{"compound": "t-HfO2:Ca (P42/nmc) with 3.12% Ca on the cation sublattice and 1.56% charge-compensating V_O on the O sublattice", "system": "polar-phase (001) in-plane lattice, ε∥ = -2%, this phase in its lowest-energy epitaxial orientation, single quasirandom Hf31CaO63 supercell", "method": "r2SCAN+rVV10", "mean Born effective charge of Ca [e]": 2.55, "mean Born effective charge of Hf [e]": 5.27, "mean Born effective charge of O [e]": -2.63}
{"compound": "t-HfO2:Ca (P42/nmc) with 6.25% Ca on the cation sublattice and 3.12% charge-compensating V_O on the O sublattice", "system": "polar-phase (001) in-plane lattice, ε∥ = -2%, this phase in its lowest-energy epitaxial orientation, single quasirandom Hf30Ca2O62 supercell", "method": "r2SCAN+rVV10", "remark": "the tetragonal cell is distorted, and is tetragonal only on average", "mean Born effective charge of Ca [e]": 2.54, "mean Born effective charge of Hf [e]": 5.19, "mean Born effective charge of O [e]": -2.59}
{"compound": "monoclinic (P21/c) Hf0.5Zr0.5O2 with Ca on 6.25% of the cation sites and compensating vacancies on 3.12% of the O sites", "system": "clamped to the polar phase's (111) plane at +2% biaxial strain, in its own lowest orientation, one quasi-random Hf15Zr15Ca2O62 cell", "method": "r2SCAN+rVV10", "mean Born effective charge of Ca [e]": 2.59, "mean Born effective charge of Hf [e]": 5.14, "mean Born effective charge of Zr [e]": 5.20, "mean Born effective charge of O [e]": -2.59}